Calculated properties

compound, space group, case, theory, remark, result
K₄ZnSeS₂, P-1, (001) face, DFT-r2SCAN, -, surface energy 0.2 J/m^2
ZnIn₂Mo₃N₆, R3m, -, "r2SCAN+rVV10, for the best-conducting or the mean polarisation", above a zero of ε1 at 1.20 eV that is too damped to count, lowest plasmon resonance energy (max-conductivity or avg. polarization) 13.05 eV
BaCoN, Pnma, -, DFT-r2SCAN, -, maximum on-site magnetic moment 1.54 μ_B; μ_0M_s 0.00 T
La₃NiRh₂P₃, P6₃/mmc, -, DFT-r2SCAN, -, cell volume per atom 20 Å³ per atom
NiCoO₂, P4/mmm, "temperature: 300, grain: 20", r2SCAN+U, without scattering by spins, "maximum directional κL at room temperature from the r2SCAN+U phonon Boltzmann transport equation 30.71 W/(m K); directionally averaged isotopically pure lattice thermal conductivity κ_lat at room temperature from the Boltzmann transport equation with r²SCAN+U 28.29 W/(m K); r2SCAN+U phonon thermal conductivity in the a direction at room temperature from Boltzmann transport theory 29.79 W/(m K); κ_lat,b (300 K, BTE, r²SCAN+U) 25.94 W/(m K); c-axis lattice thermal conductivity at room temperature from the Boltzmann transport equation with r2SCAN+U 27.82 W/(m K)"
ZrTaAsS, P3m1, -, r2SCAN+rVV10, -, K0 165 GPa
SrCa₃Al₁₆O₂₈, P2, -, DFT-r2SCAN, -, ρ_calc 2.99 g/cm3; E_compound − E_competing phases 10 meV atom⁻¹; cohesive energy per atom 6.34 eV per atom
Ba₂Hf₂Ge₃O₁₂, P2₁2₁2₁, -, DFT-r2SCAN, -, cell volume per atom 15 Å³ per atom
B2CS, I-42d, -, DFT-r2SCAN, -, magnetization M 0.0 μB per atom
Sr(BrO₃)₂, P2₁, -, DFT-r2SCAN, without LO-TO splitting, highest phonon wavenumber at q = 0 (without LO–TO splitting) 838 cm-1
HgBe₅I₁₂, P1, -, DFT-HSE06, -, maximum directional lattice thermal conductivity κ_lat at room temperature (BTE with HSE06 force constants) 0.29 W/(m K)
PaTa₂B₃O₁₂, C2/c, (011) face, DFT-r2SCAN, -, surface energy 0.3 J/m^2
ScAl₃Se₆, P-31c, -, DFT-r2SCAN, -, calculated electronic band gap 2.6 eV
Cs₃AlO₃, C2/m, (110) face, DFT-r2SCAN, -, surface energy 0.2 J/m^2
Cs₂HgSbCl₆, Fm-3m, "wavelength: 633, thickness: 10", "r2SCAN+rVV10, for the best-conducting or the mean polarisation", -, "lowest plasmon resonance energy (max-conductivity or avg. polarization) 1.08 eV; interband onset energy (interband ε₂ = 1, best-conducting or average polarisation) 1.26 eV"
GaN, R3m, -, DD-r2SCANH with spin-orbit coupling, -, DD-r2SCANH minimum direct gap minus fundamental gap 0.00 eV